Calculated properties

According to r2SCAN meta-GGA, Sr3GaN3 in P63/m (absolute temperature 300 K) has a lattice heat conductivity of 5.2 W/(m·K), an isotopically pure κ_ph of 5.3 W/(m·K), a lattice thermal conductivity at a grain size of 100 nm of 3.2 W/(m·K), a phonon thermal diffusivity D_ph of 2.8 mm²/s, an isochoric volumetric heat capacity of 1.85 MJ/(m³ K) and a heat-capacity-weighted mean anharmonic linewidth relative to frequency (%) of 2.2.
At the r2SCAN meta-GGA level, Sm2O2Se in P-3m1 (absolute temperature 300 K) shows a lattice contribution to the thermal conductivity parallel to a of 15 W/(m·K), a lattice thermal conductivity along the b axis of 15 W/(m·K) and a lattice thermal conductivity κ_l in the c direction of 9.8 W/(m·K).
At the r2SCAN meta-GGA level, Sr3Mo2N6 in Imm2 (absolute temperature 600 K) shows a lattice heat conductivity of 3.3 W/(m·K), an isotopically pure κ_ph of 3.3 W/(m·K), a lattice thermal conductivity at a grain size of 100 nm of 2.7 W/(m·K), a phonon thermal diffusivity D_ph of 1.4 mm²/s, an isochoric volumetric heat capacity of 2.40 MJ/(m³ K) and a heat-capacity-weighted mean anharmonic linewidth relative to frequency (%) of 4.1.
According to r2SCAN+rVV10, CrTeS in P3m1 (absolute temperature 300 K) (remark: metallic, and in good metals electrons carry most of the heat; the lattice part leaves out scattering by electrons, so may be too high) has a lattice heat conductivity of 4.9 W/(m·K), an isotopically pure κ_ph of 5.0 W/(m·K), a lattice thermal conductivity at a grain size of 100 nm of 3.5 W/(m·K), a phonon thermal diffusivity D_ph of 2.8 mm²/s, an isochoric volumetric heat capacity of 1.74 MJ/(m³ K) and a heat-capacity-weighted mean anharmonic linewidth relative to frequency (%) of 1.9.
At the r2SCAN+rVV10 level, ZnBeTe2 in Pmn21 (absolute temperature 600 K) shows a lattice heat conductivity of 7.5 W/(m·K), an isotopically pure κ_ph of 7.7 W/(m·K), a lattice thermal conductivity at a grain size of 100 nm of 4.1 W/(m·K), a phonon thermal diffusivity D_ph of 4.7 mm²/s, an isochoric volumetric heat capacity of 1.60 MJ/(m³ K) and a heat-capacity-weighted mean anharmonic linewidth relative to frequency (%) of 1.8.
According to r2SCAN+U, calcite-type FeBO3 (absolute temperature 300 K) has a lattice heat conductivity of 17 W/(m·K), an isotopically pure κ_ph of 17 W/(m·K), a lattice thermal conductivity at a grain size of 100 nm of 11 W/(m·K), a phonon thermal diffusivity D_ph of 5.9 mm²/s, an isochoric volumetric heat capacity of 2.87 MJ/(m³ K) and a heat-capacity-weighted mean anharmonic linewidth relative to frequency (%) of 1.0.
At the r2SCAN meta-GGA level, MgGaRhO4 in P4122 (absolute temperature 600 K) shows a lattice heat conductivity of 13 W/(m·K), an isotopically pure κ_ph of 13 W/(m·K), a lattice thermal conductivity at a grain size of 100 nm of 6.9 W/(m·K), a phonon thermal diffusivity D_ph of 3.8 mm²/s, an isochoric volumetric heat capacity of 3.54 MJ/(m³ K) and a heat-capacity-weighted mean anharmonic linewidth relative to frequency (%) of 2.0.
According to r2SCAN+U, olivine-type MgCoSiO4 (absolute temperature 300 K) has a lattice contribution to the thermal conductivity parallel to a of 5.3 W/(m·K), a lattice thermal conductivity along the b axis of 8.9 W/(m·K) and a lattice thermal conductivity κ_l in the c direction of 10 W/(m·K).
According to r2SCAN+U, Ca2NiTe4O10Cl2 in P-1 (absolute temperature 300 K) has a lattice contribution to the thermal conductivity parallel to a of 1.7 W/(m·K), a lattice thermal conductivity along the b axis of 1.4 W/(m·K) and a lattice thermal conductivity κ_l in the c direction of 1.6 W/(m·K).
At the r2SCAN meta-GGA level, Ba2VN3 in Cmce (at 300 K) shows a lattice contribution to the thermal conductivity parallel to a of 3.0 W/(m·K), a lattice thermal conductivity along the b axis of 1.4 W/(m·K) and a lattice thermal conductivity κ_l in the c direction of 1.8 W/(m·K).
At the r2SCAN meta-GGA level, α-PrB3O6 (absolute temperature 600 K) shows a lattice contribution to the thermal conductivity parallel to a of 4.6 W/(m·K), a lattice thermal conductivity along the b axis of 2.1 W/(m·K) and a lattice thermal conductivity κ_l in the c direction of 2.1 W/(m·K).
At the r2SCAN+rVV10 level, α-MgCl2 in R-3m (at 300 K) shows a lattice contribution to the thermal conductivity parallel to a of 10 W/(m·K), a lattice thermal conductivity along the b axis of 10 W/(m·K) and a lattice thermal conductivity κ_l in the c direction of 1.4 W/(m·K).
At the r2SCAN meta-GGA level, Cu2(AsO4)Cl in P21/m (absolute temperature 600 K) shows a lattice heat conductivity of 1.7 W/(m·K), an isotopically pure κ_ph of 1.7 W/(m·K), a lattice thermal conductivity at a grain size of 100 nm of 1.5 W/(m·K), a phonon thermal diffusivity D_ph of 0.63 mm²/s, an isochoric volumetric heat capacity of 2.74 MJ/(m³ K) and a heat-capacity-weighted mean anharmonic linewidth relative to frequency (%) of 7.8.
According to r2SCAN meta-GGA, RbDy(SO4)2 in Pnna (absolute temperature 600 K) has a lattice heat conductivity of 1.1 W/(m·K), an isotopically pure κ_ph of 1.1 W/(m·K), a lattice thermal conductivity at a grain size of 100 nm of 0.99 W/(m·K), a phonon thermal diffusivity D_ph of 0.41 mm²/s, an isochoric volumetric heat capacity of 2.60 MJ/(m³ K) and a heat-capacity-weighted mean anharmonic linewidth relative to frequency (%) of 4.9.
According to r2SCAN meta-GGA, Li2W2O7 in P-1 (absolute temperature 300 K) has a lattice contribution to the thermal conductivity parallel to a of 6.1 W/(m·K), a lattice thermal conductivity along the b axis of 3.0 W/(m·K) and a lattice thermal conductivity κ_l in the c direction of 4.2 W/(m·K).
According to r2SCAN+U, hexagonal perovskite RbNiCl3 (absolute temperature 300 K) has a lattice contribution to the thermal conductivity parallel to a of 0.43 W/(m·K), a lattice thermal conductivity along the b axis of 0.43 W/(m·K) and a lattice thermal conductivity κ_l in the c direction of 3.2 W/(m·K).
According to r2SCAN meta-GGA, AgMnCrS4 in Imma (at 600 K) (remark: metallic, and in good metals electrons carry most of the heat; the lattice part leaves out scattering by electrons, so may be too high) has a lattice heat conductivity of 2.7 W/(m·K), an isotopically pure κ_ph of 2.7 W/(m·K), a lattice thermal conductivity at a grain size of 100 nm of 2.1 W/(m·K), a phonon thermal diffusivity D_ph of 1.3 mm²/s, an isochoric volumetric heat capacity of 2.16 MJ/(m³ K) and a heat-capacity-weighted mean anharmonic linewidth relative to frequency (%) of 2.5.
According to r2SCAN meta-GGA, Sc2S3 in C2/m (absolute temperature 300 K) has a lattice contribution to the thermal conductivity parallel to a of 5.8 W/(m·K), a lattice thermal conductivity along the b axis of 5.4 W/(m·K) and a lattice thermal conductivity κ_l in the c direction of 4.8 W/(m·K).
According to r2SCAN+rVV10, Ga4GeSb2Se in I-42m (absolute temperature 300 K) has a lattice heat conductivity of 9.9 W/(m·K), an isotopically pure κ_ph of 10 W/(m·K), a lattice thermal conductivity at a grain size of 100 nm of 4.9 W/(m·K), a phonon thermal diffusivity D_ph of 6.6 mm²/s, an isochoric volumetric heat capacity of 1.51 MJ/(m³ K) and a heat-capacity-weighted mean anharmonic linewidth relative to frequency (%) of 0.86.
At the r2SCAN meta-GGA level, Cu3AsSe2S2 in Fmm2 (absolute temperature 300 K) shows a lattice heat conductivity of 3.8 W/(m·K), an isotopically pure κ_ph of 3.8 W/(m·K), a lattice thermal conductivity at a grain size of 100 nm of 2.0 W/(m·K), a phonon thermal diffusivity D_ph of 1.9 mm²/s, an isochoric volumetric heat capacity of 1.97 MJ/(m³ K) and a heat-capacity-weighted mean anharmonic linewidth relative to frequency (%) of 3.2.
According to r2SCAN+U, cubic RbNiF3 in Pm-3m (at 300 K) has a lattice heat conductivity of 4.7 W/(m·K), an isotopically pure κ_ph of 4.7 W/(m·K), a lattice thermal conductivity at a grain size of 100 nm of 3.7 W/(m·K), a phonon thermal diffusivity D_ph of 1.7 mm²/s, an isochoric volumetric heat capacity of 2.73 MJ/(m³ K) and a heat-capacity-weighted mean anharmonic linewidth relative to frequency (%) of 2.6.
According to r2SCAN+rVV10, Ag2GeTe3 in Cmc21 (absolute temperature 300 K) has a lattice heat conductivity of 0.50 W/(m·K), an isotopically pure κ_ph of 0.51 W/(m·K), a lattice thermal conductivity at a grain size of 100 nm of 0.41 W/(m·K), a phonon thermal diffusivity D_ph of 0.38 mm²/s, an isochoric volumetric heat capacity of 1.31 MJ/(m³ K) and a heat-capacity-weighted mean anharmonic linewidth relative to frequency (%) of 7.2.
According to r2SCAN+U, Mg3NiO4 in Cmmm (absolute temperature 300 K) has a lattice contribution to the thermal conductivity parallel to a of 33 W/(m·K), a lattice thermal conductivity along the b axis of 29 W/(m·K) and a lattice thermal conductivity κ_l in the c direction of 37 W/(m·K).
According to r2SCAN meta-GGA, CdBeS2 in Pmc21 (at 300 K) has a lattice contribution to the thermal conductivity parallel to a of 13 W/(m·K), a lattice thermal conductivity along the b axis of 9.4 W/(m·K) and a lattice thermal conductivity κ_l in the c direction of 10 W/(m·K).